Computed values

compound; case; theory; remark; result
α-Al₂O₃; fluorine substituting for oxygen neighboring chlorine substituting for oxygen (FO–ClO), charge +1, spin 1/2, about C1 symmetry; r2SCAN on HSE06 geometries; this charge is never the stable one; "total spin-up minus spin-down population of the Al atoms 0.53 electrons; total spin-up minus spin-down population of the Cl atoms 0.02 electrons; total spin-up minus spin-down population of the F atoms 0.15 electrons; total spin-up minus spin-down population of the O atoms 0.30 electrons"
rearranged form of amorphous SiO2 with F; one impact of a neutral 35 eV Ar atom, incident along the normal, aimed at a point 0.1 Å from the highest atom, which is F, on a line that passes 0.10 Å from F 0.8 Å above the top and 1.02 Å from Si 0.4 Å below the top, slab at 0 K, at the moment of the greatest force on the projectile; RPBE on r2SCAN geometries; "not checked against measurements; one trajectory, not a mean; a learned potential made the glass"; E_pot relative to the resting slab plus the isolated projectile 14.38 eV
zircon-type HfSiO₄; zinc substituting for hafnium (ZnHf), net spin 2 μB at charge +2 and 1 μB at charge +1; DD-r2SCAN; "the same atoms are lower as another defect; from an extrapolated curve; such values missed their lab check"; "reorganisation energy λ for q = +2, starting at the q = +1 equilibrium geometry 1.22 eV; Huang–Rhys S of the final charge state +2 after a vertical transition at the geometry of charge state +1 35"
Ga atom inserted into amorphous Hf₄₁Si₁₁N₄₈; relaxed from the largest voids, mean over sites; r²SCAN; a learned potential made the glass; "QTAIM charge of Ga at the saddle point of the hop with the smallest migration barrier 0.09 e; QTAIM atomic volume of Ga at the saddle point of the hop with the smallest migration barrier 18.7 Å^3; magnetic moment of Ga at the easiest hop's saddle 0.1 μ_B; nearest-neighbor distance of Ga at the saddle point of the lowest-barrier hop 1.95 angstrom"